Computed values

Q: What does r2SCAN+rVV10 on rev-vdW-DF2 geometries give for an ordered monolayer of the carboxylic acid C13H26O2 (R-COOH → RCOO* + ½ H2, R = dodecyl) on bare CoSi2(111), ending in a Si-Co-Si trilayer (surface density 4.1 molecules per nm², 2 in each cell) (remark: this kind of calculation missed its lab check; such changes were mostly too negative)?
A: The change in work function on coating is -2.85 eV.

Q: What does optB88-vdW on rev-vdW-DF2 geometries give for an ordered monolayer of the thiol C10H5F17S (R-SH → RS* + ½ H2, R = 1H,1H,2H,2H-perfluorodecyl) on unpassivated tetragonal W2N(001) slab with the β-Mo2N structure (surface density 2.18 molecules per nm², 2 in each cell) (remark: not checked against measurements; noisy by about 0.05 eV)?
A: The work function of the uncoated surface is 4.24 eV.

Task: estimate the r2SCAN+rVV10 result for a shorted capacitor of tetragonal (P4mm) PbZr0.5Ti0.5O3 (001) between Ag(001) electrodes (16 cation planes thick, ending in (Zr,Ti)O2 below and PbO above, ordered alloy, fcc Ag strained to fit the film, single domain, polarized toward the top interface, at the interface that the polarization points away from) (remark: not checked against measurements).
Answer: areal density of contacts from the film's O to the electrode's Ag 12.6 per nm², shortest length of contacts from the film's O to the electrode's Ag 2.21 Å, mean length of contacts from the film's O to the electrode's Ag 2.21 Å, areal density of contacts from the film's Zr to the electrode's Ag 12.6 per nm², shortest length of contacts from the film's Zr to the electrode's Ag 3.24 Å and mean length of contacts from the film's Zr to the electrode's Ag 3.24 Å

Q: What does harmonic transition-state theory on RPBE//rev-vdW-DF2 give for CH3C(CH)CH2(ads) → CH3CCH2(ads) + CH(ads) on η2-phase CuAl(001), Al/Cu-terminated, Miller indices referred to axes b < c < a?
A: The log10 of the forward rate constant in s⁻¹ (200 °C) is -13.6, the log10 of the forward rate constant in s⁻¹ (300 °C) is -9.0, the log10 of the forward rate constant in s⁻¹ (400 °C) is -5.8 and the log10 of the backward rate constant in s⁻¹ (300 °C, per site at unit coverages) is -1.8.

Task: estimate the RPBE//rev-vdW-DF2 result for the reaction MoCp(CO)2(NO)* + O* → Mo(CO)2(NO)* + cyclo[CH(O)CHCHCHCH]* on Mo(321) precovered with 10.8 O per nm² (in-plane cell area 1.67 nm²) (remark: the surface itself rearranges; the layer rearranges into a higher form than its reference, and a lower one may exist; only an estimate, as no saddle converged).
Answer: activation barrier from the separately adsorbed reactants 5.19 eV

Q: What does r2SCAN give for an extra Sb atom in hydrogenated amorphous silicon, with 10% H (charge +1, mean over cells) (remark: a learned potential made the glass; a saddle is unconfirmed)?
A: The net spin moment (at the transition state of migration) is 0.0 μB, the distance from Sb to its nearest atom (at the transition state of migration) is 2.27 Å and the strain energy of the glass (at the transition state of migration) is 1.39 eV.

Q: What does PBEsol give for an uncharged 180° domain wall in an NbOI2-type monolayer of NbOFCl (Cl and F on alternate bridges, with the metals paired across Cl) (started within a pair of chains, two walls per 2 cells) (remark: not checked against measurements; the wall may be at a saddle, and functionals differ widely)?
A: The wall energy (negative if stripes are preferred) is -1.35 meV/Å and the peak polar displacement between the walls as a share of the uniform layer's is 1.04.

Q: What does LDA on r2SCAN+rVV10 geometries give for a shorted capacitor of polar (Pca21) Hf0.5Zr0.5O2 (111) between Ir(111) electrodes (6 cation planes thick, ordered alloy, fcc Ir strained to fit the film, abrupt single-domain model, polarization counted from cubic fluorite, with 1 O removed for each outermost cation at its top interface, polarized away from the top interface) (remark: not checked against measurements)?
A: The out-of-plane electric field in the film (negative if it opposes the polarization) is 3.3 MV/cm.

Q: What does HSE06 give for a Si dangling bond back-bonded to three O atoms near the Si(001)/SiO2 interface, model 3 (3.6 Å into the amorphous SiO2 from interface 2, total charge 0, reaction: Si-H + NH3 → Si-NH2 + H2) (remark: one path at one site in one model; an end point may not be fully relaxed; the reactants have a lower arrangement; the products have a lower arrangement; not checked against measurements)?
A: The reaction energy (final less initial state) is -0.23 eV.

Task: estimate the r2SCAN+rVV10//rev-vdW-DF2 result for SiH2Cl2 adsorbed on Si-terminated NbSi2(10-12) precovered with 9.1 Cl per nm² (1.53 nm² cell) (remark: the same calculation in rev-vdW-DF2 missed its lab check on clean surfaces; the surface itself rearranges; the layer rearranges into a lower form than its reference; an adsorbed state may be short-lived; it may split as it lands; the layer has a lower arrangement that the search missed; the search may have missed a lower arrangement of the layer; may include a further rebuilding of the surface; it binds differently on the clean surface).
Answer: change in adsorption energy from the clean surface (positive if weaker) 0.57 eV

Task: estimate the HSE06 result for an Ir interstitial defect in alpha-alumina (space group No. 167) (charge -2, spin 1/2, about C1 symmetry, nucleus: Al with 4 O at 1.78 to 1.92 Å and 1 Ir at 2.21 Å, 2.21 Å from the atom with the most spin) (remark: a lower, rearranged state exists; the isotropic part lacks core polarization).
Answer: principal ²⁷Al hyperfine value (smallest in size) -13.5 MHz, principal ²⁷Al hyperfine value (middle in size) -15.5 MHz and principal ²⁷Al hyperfine value (largest in size) -15.8 MHz

Task: estimate the RPBE result for a complex of Mo incorporated on the W sublattice and P incorporated on the Se sublattice in 2H-tungsten diselenide (2H polytype, at the measured lattice, charge 0, Cs symmetry, local vibrational mode: the 2nd highest of 3, mainly a stretch of W-P).
Answer: harmonic wavenumber 349 cm-1

Q: What does r2SCAN on PBEsol geometries give for random substitution of titanium by molybdenum in titanium disilicide (space group No. 70) (9% of Ti sites, equivalent to 2.9 per 100 total lattice sites)?
A: The density of states at the Fermi level is 0.28 states/(eV atom).

Q: What does r2SCAN ΔSCF give for an In atom (neighbours O at 2.09, 2.10, 2.14, 2.18, 2.26 and 2.36 Å; nearest metal Ga at 2.92 Å) in amorphous In-Ga oxide (In:Ga = 1:2) (defect-free, quenched sample 8) (remark: not checked against measurements; a learned potential made the glass)?
A: The core-level In 3d binding-energy shift (relative to its element's mean in the defect-free film) is -0.30 eV.

Task: estimate the HSE06 result for Y on Hf's site in HfZrO4 (space group Pc) (polar orthorhombic phase, Hf and Zr in alternate (001) planes, charge 0, spin 1/2, about C1 symmetry, nucleus: Zr with 7 O at 2.05 to 2.23 Å, 3.16 Å from the atom with the most spin) (remark: a lower, rearranged state exists; the defect's images may have set the spin's place; the isotropic part is numerically unsure by about 3 MHz; the isotropic part lacks core polarization).
Answer: principal ⁹¹Zr hyperfine value (smallest in size) 2.80 MHz, principal ⁹¹Zr hyperfine value (middle in size) 3.66 MHz and principal ⁹¹Zr hyperfine value (largest in size) 4.04 MHz

Q: What does HSE06 give for a complex of La incorporated on the Hf sublattice and a H interstitial defect in zircon-type hafnium silicate (charge +2, spin 1, about C1 symmetry, nucleus: O with 1 Si at 1.66 Å and 2 Hf at 2.19 to 2.29 Å, 2.25 Å from the atom with the most spin) (remark: the defect's images may have set the spin's place)?
A: The isotropic ¹⁷O hyperfine coupling a is -27.0 MHz, the axial ¹⁷O hyperfine coupling b (A∥ = a + 2b) is -28.7 MHz, the quadrupole coupling eQVzz/h of ¹⁷O is 4.21 MHz, the field-gradient asymmetry η is 0.89, the net spin on the atom (in its Voronoi cell) is 0.343 electrons and the net s spin on the atom (in its PAW sphere) is 0.009 electrons.

Task: estimate the r2SCAN+rVV10 result for the reaction B(C2H5)3(g) → B(C2H5)2* + C2H5* (dissociative adsorption; B(C2H5)2 goes to the N atom and C2H5 to the Al atom) at two top atoms that face each other across a trough (bare Al and bare N) on clean AlN(10-10) (1.23 nm² cell) (remark: charges from the smooth valence density).
Answer: Bader charge of the reacting Al atom at the transition state 2.38 e, Bader charge of the reacting N atom at the transition state -2.36 e, Bader charge of the reacting B atom at the transition state 1.96 e and Bader charge of the reacting C atom at the transition state -0.62 e

Task: estimate the HSE06 on r2SCAN geometries result for an O atom (bonded to 2 Ga and 1 Zn; 3.61 Å from the defect) at interstitial H (charge +1; as a hydroxyl; nearest metals Zn at 2.2 Å, Zn at 2.5 Å, Ga at 2.7 Å, Zn at 2.7 Å and Ga at 2.8 Å) in a-GaZnO (Ga:Zn = 1:1) (remark: such values missed their lab check; a learned potential made the glass; includes a lasting rearrangement of the glass).
Answer: quadrupole coupling C_Q of ¹⁷O 5.71 MHz

Task: estimate the LAK on r2SCAN geometries result for an O atom (bonded to 2 In and 1 Zn; 3.39 Å from the defect) at interstitial H (charge -1; as a hydroxyl; nearest metals Zn at 2.3 Å, Zn at 2.6 Å, In at 2.7 Å, In at 2.9 Å and In at 2.9 Å) in amorphous multicomponent oxide with In, Ga and Zn cations in a mole ratio of 5:1:6 (remark: such values missed their lab check; a learned potential made the glass; it may ionize in a larger cell; metals trap two of the electrons, and in HSE06 such forms are almost never as stable as charge +1; includes a lasting rearrangement of the glass).
Answer: quadrupole coupling C_Q of ¹⁷O 5.26 MHz

Q: What does HSE06 give for a complex of F incorporated on the O sublattice and Mg incorporated on the Zr sublattice in monoclinic zirconia (charge 0, spin 1/2, on the O site with 3 Zr at a mean 2.09 Å, about C1 symmetry, nucleus: Zr with 7 O at 2.03 to 2.26 Å, 2.2 Å from the atom with the most spin) (remark: this charge is never the stable one)?
A: The quadrupole coupling eQVzz/h of ⁹¹Zr is 15.1 MHz, the field-gradient asymmetry η is 0.87, the net spin on the atom (in its Voronoi cell) is -0.012 electrons, the net s spin on the atom (in its PAW sphere) is -0.003 electrons, the net p spin on the atom (in its PAW sphere) is -0.001 electrons and the net d spin on the atom (in its PAW sphere) is -0.010 electrons.

Q: What does rev-vdW-DF2 give for an ordered monolayer of C6H6O (R-OH → RO* + ½ H2, R = phenyl) on (111) face of bare nickel (surface density 3.21 molecules per nm², 1 in each cell) (remark: this kind of calculation missed its lab check; such tilts were far too large)?
A: The tilt of the tails from the surface normal is 62 degrees.

Task: estimate the PBEsol result for Pd diffusion in bulk hcp Ru (remark: the same calculation in r2SCAN missed its lab check).
Answer: activation energy including any defect formation 5.29 eV

Q: What does RPBE on r2SCAN+rVV10 geometries give for one Pb atom on a free-standing octahedral (1T) HfS2 monolayer missing one S atom from the upper face and a nearest S atom from the lower face (remark: not checked against measurements; assumes that the spin changes freely)?
A: The barrier to pass through the sheet from where it lands is 1.74 eV.

Q: What does r2SCAN-D4/SMD//B3LYP-D4 give for the aqueous cleavage of the Si-P bond of Si(OH)3-PH2 (a cluster model of phosphorus-doped silicon) by F⁻ (1 M etchant, 3 more waters treated explicitly, associative channel) (remark: this method missed its lab check)?
A: The Gibbs energy of the product complex relative to the separated reactants (25 °C) is -55.2 kJ/mol.